DFT results

| Formula | Space group | Case | Method | K_0 [GPa] |
|---|---|---|---|---|
| monoclinic CdZn3S3Se | Cm | in the unit cell of MgZn3S3Se | PET-OMAD-S+D3(BJ) (machine-learned potential) | 81 |
| AuPd2CoSn2 | P3m1 | - | PBEsol | 158 |
| Pt2Ag3 | I4/mmm | - | EAM (force field) | 150 |
| rhombohedral CdSiBr6 | R-3 | - | PET-MAD-S 1.6 (machine-learned potential) | 28 |
| monoclinic Hf2InTe4 | P2/m | - | PBEsol | 28 |
| LiMgBN2 | I-4m2 | - | PBEsol | 83 |
| tetragonal Pb4HgS3Se2 | I4mm | - | PET-OMat-S (machine-learned potential) | 37 |
| tetragonal Rh4AuMg3 | I4/mmm | - | PET-MAD-S 1.6 (machine-learned potential) | 146 |
| hexagonal CaPd3Si2 | P6/mmm | - | SevenNet-l3i5 (machine-learned potential) | 123 |
| trigonal Pd2AuCuSn4 | P-3m1 | in the unit cell of Co2AuCuSn4 | r²SCAN | 171 |
| orthorhombic MnAlB | Cmmm | - | MACE-MPA-0 (machine-learned potential) | 186 |
| rhombohedral Nb5C4N | R-3m | - | PBEsol | 320 |
| monoclinic MgZn3S3Se | Cm | - | PET-OMAD-S+D3(BJ) (machine-learned potential) | 71 |
| monoclinic Hf2Nb2Ge3 | C2/m | - | PET-MAD-S 1.6 (machine-learned potential) | 138 |
| tetragonal Pb3GeSe4 | I4/mmm | - | PBEsol | 56 |
| hexagonal Y3PdNiCuAl3 | P-6 | - | SevenNet-0 (machine-learned potential) | 87 |